Calculated properties

When the Pt_i defect in GaAs (charge +1, spin 1/2, about C1 symmetry, nucleus: As with 4 Ga at 2.45 to 2.46 Å, 3.77 Å from the atom with the most spin) is calculated with HSE (remark: the isotropic part lacks core polarization; in a test radical the isotropic part was over 25% off the all-electron value), the ⁷⁵As isotropic hyperfine coupling constant a_iso is 23.5 MHz and the axial hyperfine interaction parameter b for ⁷⁵As (where A∥ = a + 2b) is 6.28 MHz.